DFT results

formula  symmetry  system  theory  remark  result
bare Cu(111) slab  -  reaction HfCp(NMe2)3 → C11H22HfN3* + H* (by C-H scission; HfCp(NMe2)3 = (cyclopentadienyl)tris(dimethylamido)hafnium) at a full inhibitor layer of 1,3-dimethylimidazol-2-ylidene (bound by IMe → C5H7N2* + ½ H2; 3.4 per nm²), less one molecule per cell,, at a gas pressure of 10 Pa, in a 1.48 nm² simulation cell  transition-state theory on r2SCAN+rVV10  not checked against measurements; a higher saddle may lie on the way; a product has no bond to the surface, and might desorb; an unconfirmed saddle; the inhibitors move aside, over an unknown barrier; with estimated vibrations  log10 of the rate constant of the reverse reaction in s⁻¹ at 250 °C 8.6
non-crystalline InGaZnO4 carrying 6.9 OH per nm² of surface  -  Cl atom (bonded to Ti, and to In of the surface) of intact adsorbed TiCl4, surface coverage 0.86 nm⁻²  HSE06 ΔSCF on r2SCAN+rVV10 geometries  not checked against measurements; one small patch, and a learned potential made the glass; the surface is metastable, as it has a lower form; a bond of the surface opens  Cl 2p3/2 CLS vs. Ti-bonded Cl in gas-phase TiCl4 -2.03 eV
NiCl2(10-14)  -  reaction Ni* + 2 Cl* + H2(g) → Ni vacancy + NiHCl(g) + HCl(g) at a top Ni atom (originally bonded to 5 Cl), 1.44 nm² cell  rev-vdW-DF2//r2SCAN+rVV10  r2SCAN+rVV10 missed its lab check on which materials etch  net reaction energy per atom removed 4.37 eV
elementary step SiBrCl3* + * → SiCl3* + Br* on TaSi2(10-12) with Si termination  -  -  rev-vdW-DF2  -  TS Si···Br distance (bond cleavage) 2.36 Å; absolute value of the transition-state imaginary frequency, frozen slab 88 cm-1; net atomic Bader charges summed over the adsorbate in the transition state -0.21 e; change in forward activation energy on including zero-point energy -0.02 eV
thermal ALD of RuSi on Ru/Si-terminated CsCl-type RuSi(110) from RuF5, then SiCl4, then H2  -  doses: 10 Pa for 2 s then 100 Pa for 10 s then 100 Pa for 10 s, with 5 s purges  a mean-field microkinetic model on r2SCAN+rVV10//rev-vdW-DF2 (worse than guessing on published processes)  this model missed its lab check; saturation is unsure, as dense layers rebuild the surface; self-limited growth, off the film's composition  net per-cycle Ru growth at 200 °C 1.9 atoms/nm²; net per-cycle Si growth at 200 °C 0.00 atoms/nm²; net per-cycle Ru growth at 300 °C 2.4 atoms/nm²; net per-cycle Si growth at 300 °C 0.00 atoms/nm²; net per-cycle Ru growth at 400 °C 1.8 atoms/nm²; net per-cycle Si growth at 400 °C 0.00 atoms/nm²
Si(001)(2×1)-H  -  band of the rock of SiH2 bonded to two Si (mixed with the rock of GeH2 bonded to two Si; one mode per cell) at the reacting site before the step H* + H* → H2(g) (with both atoms from the first of two neighbouring top atoms that aren't dimerised (SiH-H and GeH-H); each site atom also has an outer H), cell area 2.4 nm²  r2SCAN+rVV10  less sure, as it couples to atoms that were held  vibrational frequency in the harmonic approximation 412 cm-1; harmonic frequency ω of the deuterated analog (D for H) 312 cm-1
W-site Al at the commensurate tetragonal WSi2(110)/TiN(111) heterointerface, Ti-terminated on the TiN side  -  substituting on the most open W site, one solute atom per 0.71 nm², matched at 4:9 surface cells, rotated by 0.2°, TiN strained by 1.2% and 0.4%  DFT-r2SCAN  not checked against measurements; an idealized interface, with no sites tried inside the TiN  E_seg vs. substitutional solute in bulk WSi2 (E_seg < 0: segregation favored) -2.48 eV
TiN(111), with a full layer of O in the places of the next N, and H on one O in three  -  (ethylcyclopentadienyl)(pyrrolyl)ruthenium adsorbed, 0.93 nm² cell, gas at 10 Pa  transition-state theory on r2SCAN+rVV10  not checked against measurements  log10 θ_mol,eq (fractional, non-reactive) at 250 °C -2.2
transition state of the gas-phase reaction Mo(CO)5 + Si(NH2)4 → MoH(NHSi(NH2)3)(CO)5  -  singlet path; second reactant: a molecular model of an amino group; surface modeled: silicon nitride  ωB97X-D3(BJ)  -  imaginary frequency ν‡ (absolute value) 1019 cm-1; additional inter-reactant C–H bond distance 1.75 Å; Mayer bond order (MBO) of the additional C–H bond linking the reactants 0.18; Hirshfeld partial charge summed over the first reactant's atoms 0.19 e
C interstitial inside the layer of free-standing monolayer 1T-HfS2  -  -  DFT-HSE06  the same atoms are lower as another defect; such sites, shapes and spins missed their lab check  total spin magnetization for charge state 0 0.0 μ_B; shortest C–S bond length, charge state 0 1.81 Å; Bader partial charge on the C atom, cell charge 0 -1.07 e; total spin magnetization for charge state -1 1 μ_B; shortest C–S bond length, charge state -1 1.75 Å; Bader partial charge on the C atom, cell charge -1 -1.07 e
tetragonal SnO  -  point defect Mo_{Sn}, chemical potentials referenced to the elemental phases  r2SCAN+rVV10 with HSE06 band edges  an unsure finite-size correction; not checked against measurements  formation energy with the Fermi level at midgap 1.97 eV; ground-state defect charge for EF − EV = Eg/2 1 e
CH3CH(CH2)NCHCHNCH(CH3)CH3 adsorbed on Ni-terminated δ-Ni2Si(100) (axes b < a < c)  -  -  rev-vdW-DF2  -  net atoms-in-molecules (AIM) charge of the adsorbate -0.82 e; adsorbate-induced work function change, one adsorbate per 1.57 nm² -0.88 eV; highest harmonic vibrational frequency of the adsorbate 3026 cm-1
bare RuAl(110)  -  C atom (bonded to H, C and N, and to Ru of the surface; one of 2 alike) of intact adsorbed pyrrole, coverage 1.00 per nm²  r2SCAN+rVV10  -  length of the C–H bond 1.08 Å; internuclear distance of the carbon-carbon bond 1.43 Å; length of the C–N bond 1.48 Å; adsorbate–surface C–Ru bond length 2.17 Å; vertical distance above the highest heavy atom of the adsorbate-free surface 2.1 Å
dissociation of adsorbed CH2OH to adsorbed CH2 and OH on Sc/Si-terminated ScSi(010) (c < a < b setting)  -  -  r2SCAN+rVV10//rev-vdW-DF2  not checked against measurements; the program warned about an electronic state  ΔrE for separately adsorbed species -1.31 eV
hexagonal SiC  P63mc  Al_Si at the (0001) double Shockley stacking fault (2SSF) of type (6,2), 4H, Zhdanov sequence towards the Si face, q = -1  PBEsol on rescaled r2SCAN geometries (VASP)  not checked against measurements; uncertain by about 0.01 eV from the potential step across the fault  segregation energy (on the site nearest the fault plane, negative if bound, from the bulk's hexagonal site, from the side of the polar fault on which the guest's energy is lower) 0.215 eV; segregation energy (on the lowest site near the fault, negative if bound, from the bulk's hexagonal site, from the side of the polar fault on which the guest's energy is lower) 0.078 eV
corundum (Al2O3)  -  point defect F_{i}, q = -1, without phonon-carrier scattering, orientational average  PBEsol (partly with r2SCAN force constants) + T-matrix and Boltzmann transport  the same calculation in r2SCAN missed its lab check on dopants that give free carriers; the defect's scattering is probably a little low  defect concentration at which κ_latt(300 K) is 10% below its defect-free value 5.3e+19 per cm³
a Si dangling bond (backed by three C) near the interface of SiO2 on the polar faces of 4H-SiC  -  0.8 Å into the 4H-SiC from interface 1, the Si face, (0001), of 4H-SiC against SiO2, total charge 0, reaction: Si-H + HF → Si-F + H2  r2SCAN + transition-state theory with a kT/h prefactor  one path at one site in one model; not checked against measurements  decadic logarithm of the forward rate constant in 1/s, corrected for zero-point energy, at 125 °C -2.3; decadic logarithm of the forward rate constant in 1/s, corrected for zero-point energy, at 400 °C 4.1; log10 of the reverse-reaction rate per second with zero-point vibrational energy correction, 125 °C -12.5; log10 of the reverse-reaction rate per second with zero-point vibrational energy correction, 400 °C -1.9
reaction C2H2* → 2 CH* on Si-terminated MnP-type RhSi(011) (axes b < a < c)  -  -  harmonic transition-state theory on optB88-vdW//rev-vdW-DF2  the same calculation in rev-vdW-DF2 missed its lab check on barriers  base-10 logarithm of the forward reaction rate constant in s⁻¹ at 200 °C -12.8; base-10 logarithm of the forward reaction rate constant in s⁻¹ at 300 °C -8.2; base-10 logarithm of the forward reaction rate constant in s⁻¹ at 400 °C -5.0; log10 of the reverse rate coefficient in s⁻¹ per surface site at 300 °C, for unit coverages of the reacting species 6.0; log10 γ at 300 °C, γ = reaction probability per gas-surface collision -7.4
wurtzite AlN  -  point defect B_{N}, charge state +4, off-site B (interstitial–vacancy-like), free-carrier scattering neglected, defect concentration 1×10²⁰ cm⁻³, directionally averaged  PBEsol (partly with r2SCAN force constants) + T-matrix and Boltzmann transport  the same calculation in r2SCAN missed its lab check on dopants that give free carriers; the defect's scattering is probably a little low  lattice thermal conductivity (T = 300 K, boundary mean free path Λb = 20 nm) 20.9 W/(m·K); lattice thermal conductivity (T = 300 K, boundary mean free path Λb = 100 nm) 35.8 W/(m·K); lattice thermal conductivity (T = 300 K, boundary mean free path Λb = 1000 nm) 57.4 W/(m·K)
the aqueous cleavage of the Si-O bond of Si(OSiH3)2(OH)-OH (a cluster model of SiO2) by HF2⁻  -  3 further explicit waters, etchant at 1 mol/L, associative path  ωB97M-V/C-PCM//B3LYP-D4  this method missed its lab check  Gibbs energy of activation at 25 °C taken as the largest increase from the reactants or any preceding minimum 52.9 kJ/mol; decadic logarithm of the Eyring–Polanyi rate per bond in s⁻¹ at 25 °C with etchant at 1 mol dm⁻³ 3.5
pre-reaction complex of the gas-phase oxidative addition Rh(CH2CHCH2)(CO) + SiH2Cl2 → RhH(CH2CHCH2)(SiHCl2)(CO)  -  total electron spin 0  ωB97M-V//ωB97X-D3(BJ)  not checked against measurements  enthalpy at 298 K with respect to the infinitely separated reactants -104.4 kJ/mol
Gd-doped m-HfO2 (P21/c), 6.25 cat% Gd, with 1.56% compensating O vacancies  -  coherent with the (001) plane of the polar phase at -3% biaxial strain, in its own most stable orientation, one SQS supercell (Hf30Gd2O63)  r2SCAN+rVV10  -  mean Born charge of gadolinium 3.95 e; mean Born charge of hafnium 5.12 e; mean Born charge of oxygen -2.57 e
InAs  F-43m  slip by 1/2[1-10] on (111), in the shuffle set, under 2% tensile biaxial strain in the plane  LDA on r2SCAN geometries  not checked against measurements  unstable stacking fault energy γ_usf with relaxation only normal to the slip plane 823 mJ/m²
the gas-phase dissociation Ir(OMe) → Ir + OCH3  -  -  ωB97M-V//ωB97X-D3(BJ)  not checked against measurements  bond dissociation energy at 0 K 2.79 eV
(101) surface of α-cristobalite SiO2 with a single-silanol density of 4.9 nm⁻²  -  O atom (in C6H20Hf2N3O3; bonded to 2 Hf) of the adsorbed product of the step Hf-O-H* + Hf(NMe2)4 → Hf-O-Hf(NMe2)3* + HNMe2 (earlier: HfCl4 binds at O-H and loses Cl as HCl, then H2O replaces the grafted group's Cl with OH, releasing HCl (three times)), surface coverage 0.61 nm⁻²  HSE06 ΔSCF on r2SCAN+rVV10 geometries  not checked against measurements; the product may have lower forms  O 1s BE shift from O with 2 bonded H neighbors in H2O vapor -4.39 eV
wurtzite AlN with Ca on 25% of the cation sites and Ta on 12.5% of the cation sites  -  stress-free, one quasi-random Al30Ca12Ta6N48 cell, uniform polarization reversal through the layered hexagonal structure  r2SCAN+rVV10  -  average anion displacement during polarization switching, measured against the cations 1.154 Å; path-averaged Z* per anion -3.06 e
diffusion of the Si self-interstitial along the (112)[1-10] symmetric tilt grain boundary in C11b MoSi2  -  -  RPBE  not checked against measurements  E_seg relative to the same defect in bulk MoSi2 (negative = bound) -4.27 eV
monoclinic HfO2  P21/c  interstitial W, charge -1, spin 1/2, about C1 symmetry, nucleus: O with 3 Hf at 2.10 to 2.17 Å and 1 W at 2.17 Å, 2.17 Å from the atom with the most spin  r2SCAN on HSE06 geometries  -  e²qQ/h for ¹⁷O -2.15 MHz; atomic spin population (Voronoi partitioning) 0.021 electrons
bare Mo(110) slab  -  reaction Ru(EtCp)2 → Ru(EtCp)* + EtCp* (Ru(EtCp)2 = bis(ethylcyclopentadienyl)ruthenium) at a full inhibitor layer of ethanol (bound by EtOH → C2H5O* + ½ H2; 5.9 per nm²), less one molecule per cell,, 1.54 nm² supercell  rev-vdW-DF2//r2SCAN+rVV10  not checked against measurements; a product has no bond to the surface, and might desorb; the reference layer relaxed to a lower form  reaction energy from the separated reactants to the adsorbed products 0.83 eV
wurtzite AlN with Mg on 16.7% of the cation sites and Si on 16.7% of the cation sites  -  stress-free, one quasi-random Al32Mg8Si8N48 cell, uniform polarization reversal through the layered hexagonal structure  HSE06 on r2SCAN+rVV10 geometries  not checked against measurements  transition-state energy for polarization switching, relative to the initial polar state 242.0 meV per formula unit
vapor-phase SiH2(CF3) splitting into neutral SiH2 and CF3 fragments  -  -  B2GP-PLYP-D3(BJ)//ωB97X-D3(BJ)  not checked against measurements  bond dissociation energy at 0 K 2.63 eV
zinc blende AlN doped with 25% Sc on the cation sites  -  0 GPa, Al36Sc12N48 quasirandom supercell, single configuration  DFT-PBEsol  not checked against measurements  energy difference from the wurtzite phase, E − E_wurtzite 93.4 meV per formula unit